DFT results

We ran DD-RSH-CAM on an interstitial N atom in ferroelectric orthorhombic zirconium oxide (remark: a lower state may be missing; this method missed its lab check on levels) and found that its ZPL energy for hole capture by the -1 charge state is 3.58 eV, its relaxation energy for hole capture in charge state -1 is 1.33 eV, its average phonon energy for hole capture in charge state -1 is 81 meV, its S (Huang–Rhys, lower bound) for h⁺ capture at q = -1 is 16.5, its classical barrier for nonradiative hole capture in charge state -1 is 0.96 eV and its emission peak energy for radiative hole capture in charge state -1 is 2.25 eV.
We ran DD-RSH-CAM on an interstitial Ta atom in 4H-carborundum (space group P6_3mc, no. 186) (remark: a lower state may be missing; this method missed its lab check on levels) and found that its ZPL energy for hole capture by the +1 charge state is 1.78 eV, its relaxation energy for hole capture in charge state +1 is 0.32 eV, its average phonon energy for hole capture in charge state +1 is 89 meV, its S (Huang–Rhys, lower bound) for h⁺ capture at q = +1 is 3.6, its classical barrier for nonradiative hole capture in charge state +1 is 1.67 eV and its emission peak energy for radiative hole capture in charge state +1 is 1.46 eV.
When interstitial C in 2H-MoS2 (space group P63/mmc) is calculated with HSE06 (remark: a lower state may be missing; this method missed its lab check on levels), the ZPL energy for hole capture by the -1 charge state is 0.75 eV, the relaxation energy for hole capture in charge state -1 is 0.57 eV, the average phonon energy for hole capture in charge state -1 is 27 meV, the S (Huang–Rhys, lower bound) for h⁺ capture at q = -1 is 20.9 and the classical barrier for nonradiative hole capture in charge state -1 is 0.01 eV.